Calculated properties

## monoclinic HfO2 (space group P21/c), interstitial B, net spin 0 μB at charge +3 and 1 μB at charge +2, in a metastable form at charge +2
HSE06 + one-dimensional multiphonon theory results
remark: one charge is never the lowest (negative U); from an extrapolated curve; near or past the s-wave limit, so it only shows fast capture; such values missed their lab check badly, and real capture can be far faster
direct multiphonon capture cross-section at 300 K (electron capture at charge +3): 1.4e-12 cm²
direct multiphonon capture cross-section at 150 K (electron capture at charge +3): 3e-12 cm²
direct multiphonon capture cross-section at 450 K (electron capture at charge +3): 8.4e-13 cm²
direct multiphonon capture coefficient at 300 K (electron capture at charge +3): 1.3e-05 cm³/s
activation energy of the capture cross-section near 300 K (electron capture at charge +3): -0.03 eV

## isolated Co adatom on a pseudomorphic Ag monolayer on Mo(110)
RPBE results
remark: not checked against measurements; the clean slab's structure differs between functionals; the added element's arrangement is assumed
hopping diffusion barrier in the easiest direction: 0.235 eV
barrier for exchange with a surface atom: 0.485 eV

## oxidation of the Si-Si bond in the SiGe cluster model SiH(GeH3)2-SiH3 by aqueous H2O2, 3 additional explicit water molecules, 1 M etchant, single-step oxidation
PBE0-D3(BJ)/SMD//B3LYP-D4 results
remark: this method missed its lab check; the change with temperature is unreliable
log10 of the Eyring rate per bond in s⁻¹ (80 °C, 1 mol/L of etchant): -6.6

## amorphous Al3O3N, one He atom, at one cell's bottleneck, in a ring of 4 Al, 1 N and 3 O atoms, centred 1.7 Å from the nearest atom of the undisturbed glass, closest contact He to Al 1.87 Å
transition-state theory on r2SCAN+rVV10 results
remark: not checked against measurements; a learned potential made the glass; uncertain by an order of magnitude or more; a real film may be far more permeable
log10 of the permeability in mol/(m s Pa) (that cell's, dilute gas, 25 °C): -46.3
log10 of the permeability in mol/(m s Pa) (that cell's, dilute gas, 200 °C): -34.2
log10 of the permeability in mol/(m s Pa) (that cell's, dilute gas, 400 °C): -28.1